Computed values

According to rev-vdW-DF2, a parallel bilayer of CdI2-type ZnCl2 on H-MoTe2 in AbA CaB stacking (sites lettered from the bottom, anions in capitals, strained to a common lattice) (remark: not checked against measurements; sensitive to the choice of valence shells) has a total energy relative to the AbA BcA stacking configuration of 10.84 meV per unit cell and a distance from the top atomic plane of the lower layer to the bottom atomic plane of the upper layer of 3.431 Å.